First-principles data

Q: What does PBE give for CuMnAs (Pmm2) (+1% biaxial strain in the (001) plane, other dimensions held)?
A: The magnetic moment per atom is 0.97 μB/atom.

Task: estimate the PBE result for rhombohedral BiFe₂O₆Ti (R3, no. 146).
Answer: magnetic moment per atom 0.01 μB/atom

Task: estimate the PBE+rVV10L result for tetragonal FeMn₃Zn₄ (P4/mmm, no. 123) ((001)-plane biaxial strain: +3%).
Answer: magnetic moment per atom 1.34 μB/atom

Q: What does LDA give for cubic Ga₂MnSi (Fm-3m, no. 225) (remark: not the ground state)?
A: The magnetic moment per atom is 0.78 μB/atom.